Computed values

Q: What does DFT-r2SCAN give for orthorhombic lanthanum magnesium silicide LaMgSi3 (Cmcm)?
A: The n(La 5d) per atom summed over filled states is 2.4, the centre of gravity of the occupied La 5d states with respect to the Fermi energy is -2.82 eV, the n(La 4f) per atom summed over filled states is 0.2, the centre of gravity of the occupied La 4f states with respect to the Fermi energy is -1.39 eV, the n(Si 3p) per atom summed over filled states is 3.0 and the centre of gravity of the occupied Si 3p states with respect to the Fermi energy is -3.87 eV.

Q: What does DFT-r2SCAN give for W5Al (Cmmm)?
A: The n(W 5d) per atom summed over filled states is 5.0, the centre of gravity of the occupied W 5d states with respect to the Fermi energy is -2.80 eV, the n(Al 3p) per atom summed over filled states is 2.4 and the centre of gravity of the occupied Al 3p states with respect to the Fermi energy is -3.61 eV.

Q: What does r2SCAN+rVV10 give for monoclinic C16H14N8S2 (P2_1/c)?
A: The n(S 3p) per atom summed over filled states is 3.9 and the VBM-referenced center of mass of the occupied S 3p partial DOS is -3.00 eV.

Q: What does DFT-r2SCAN give for tetragonal SrPdCuSn2 intermetallic (I-4m2)?
A: The n(Sn 5p) per atom summed over filled states is 3.2 and the centre of gravity of the occupied Sn 5p states with respect to the Fermi energy is -2.63 eV.

Task: estimate the DFT-r2SCAN result for Cd3In (Pm-3m).
Answer: n(Cd 4d) per atom summed over filled states 10, centre of gravity of the occupied Cd 4d states with respect to the Fermi energy -9.41 eV, n(In 5s) per atom summed over filled states 1.7, centre of gravity of the occupied In 5s states with respect to the Fermi energy -5.36 eV, n(In 5p) per atom summed over filled states 3.0 and centre of gravity of the occupied In 5p states with respect to the Fermi energy -3.12 eV

Q: What does DFT-r2SCAN give for orthorhombic TaFeIrPt intermetallic (Pmmm)?
A: The n(Pt 5d) per atom summed over filled states is 8.8 and the centre of gravity of the occupied Pt 5d states with respect to the Fermi energy is -4.68 eV.

Q: What does r2SCAN+U give for YbMnF5 (C2/c)?
A: The n(F 2p) per atom summed over filled states is 5.6 and the VBM-referenced center of mass of the occupied F 2p partial DOS is -4.81 eV.

Q: What does DFT-r2SCAN give for La5In (P-62m)?
A: The n(La 5d) per atom summed over filled states is 2.3, the centre of gravity of the occupied La 5d states with respect to the Fermi energy is -1.02 eV, the n(La 4f) per atom summed over filled states is 0.1, the centre of gravity of the occupied La 4f states with respect to the Fermi energy is -0.66 eV, the n(In 5s) per atom summed over filled states is 1.2 and the centre of gravity of the occupied In 5s states with respect to the Fermi energy is -5.34 eV.